{"formula": "La3SiCl3", "sg": "I4132", "case": "(210) surface", "xc": "DFT-r2SCAN", "surface energy γ [J/m²]": 0.6}
{"formula": "Fe3Pd8 intermetallic", "sg": "Cmmm", "case": "(111) surface", "xc": "DFT-r2SCAN", "surface energy γ [J/m²]": 1.9}
{"formula": "rock-salt YTe", "sg": "Fm-3m", "case": "(100) surface", "xc": "DFT-r2SCAN", "surface energy γ [J/m²]": 0.3}
{"formula": "Hf2Sb3Te", "sg": "Pnnm", "case": "(310) surface", "xc": "r2SCAN+rVV10", "surface energy γ [J/m²]": 0.8}
{"formula": "calcium nickel phosphide (Ca2Ni7P4)", "sg": "Pmn21", "case": "(001) surface, without spin polarization", "xc": "DFT-r2SCAN", "surface energy γ [J/m²]": 1.3}
{"formula": "scandium indium sulfide (ScInS2)", "sg": "P63/mmc", "case": "(0001) surface", "xc": "DFT-r2SCAN", "remark": "may be polar", "surface energy γ [J/m²]": 0.6}
{"formula": "SrMg15Te8S8", "sg": "C2", "case": "(011) surface", "xc": "DFT-r2SCAN", "surface energy γ [J/m²]": 0.5}
{"formula": "eta-MgZn2", "sg": "P63/mmc", "case": "(20-21) surface", "xc": "DFT-r2SCAN", "surface energy γ [J/m²]": 1.0}